First-principles data

| compound | system | method | remark | electric quadrupole interaction constant C_Q(⁶⁷Zn) [MHz] | quadrupolar asymmetry parameter ηQ |
|---|---|---|---|---|---|
| amorphous InGaZnO4 | Zn atom (bonded to 4 O; 3.43 Å from the defect) at interstitial H (charge -1; as a hydroxyl; nearest metals Zn at 2.6 Å, Zn at 2.7 Å, In at 2.7 Å, Ga at 3.1 Å and Ga at 3.3 Å) | r2SCAN | such values missed their lab check; a learned potential made the glass; metals trap two of the electrons, and in HSE06 such forms are almost never as stable as charge +1; includes a lasting rearrangement of the glass | 24.2 | 0.62 |